DFT results

Calculations on the (11-20) silicon dicarbide surface [P-3m1] (film thickness 5.8 Å) with Tersoff (force field) yield a surface energy γ of 0.9 J m⁻².

Calculations on KCo2SbAs [I4mm] with PBEsol yield a volume of 21 Å3/atom.

With optB88-vdW, we obtain for the (101) bismuth oxyselenide surface [I4/mmm] (film thickness 11.1 Å) an ionization potential of 4.7 eV. In experiments on Bi2O2Se (I4/mmm), the ionisation energy is 5.1 eV (n-type, valence band level).

With LDA, we obtain for Lu2ScAlO6 [R3] (remark: doubtful: it includes the strain energy of another functional's geometry) a formation energy of -3.7 eV/atom.